Calculated properties

1. rhombohedral Lu2Te3 [No. 167]: r2SCAN+rVV10 magnetization M 0.00 μ_B/atom
2. monoclinic FeGa2CrO6 [No. 7]: r2SCAN+U magnetization M 0.00 μ_B/atom
3. CsLiCr2As2 [P4/nmm]: r2SCAN+rVV10 magnetization M 0.00 μ_B/atom
4. tetragonal ThP2Se6 [No. 84]: r2SCAN+D4 magnetization M 0.00 μ_B/atom
5. orthorhombic MnNiGe [Pnma]: r2SCAN+rVV10 magnetization M 1.09 μ_B/atom
6. hexagonal BaSn5 [No. 191]: DFT (LDA) magnetization M 0.00 μ_B/atom
7. rhombohedral HfFeRu4Ge2 [No. 166]: r2SCAN+rVV10 magnetization M 0.51 μ_B/atom
8. alpha-ZnP2O6: DFT-r2SCAN magnetization M 0.00 μ_B/atom